Computed values

1. LaTlSeTe [R3m], (11-20) surface, 8.9 Å film: HSE12s+SOC calculated minimum direct band gap 2.235 eV
2. triclinic ordered Mg0.8Zn0.2In [P-1, triclinic], neutral V_In (next to 4 In, 7 Mg and 1 Zn), 30 atoms/cell: r²SCAN+SOC density of states within about 0.4 eV of the Fermi energy 0.365 states/eV per atom